Computed values

[hybrid DFT (HSE06)] C3NTi4 (No. 123) (remark: doubtful: it includes the strain energy of another functional's geometry): formation energy = -1.3 eV/atom
[r²SCAN+D3(BJ)] As4OS3 (No. 1), (001) plane strained biaxially by -1.5%: longest distance from S to its first shell of neighbours = 2.309 Å, strain normal to the (001) plane = 1.068 %